r2SCAN meta-GGA predicts that TiMoCo6 in P-6m2 has a computed VBM–CBM gap of 0.00 eV.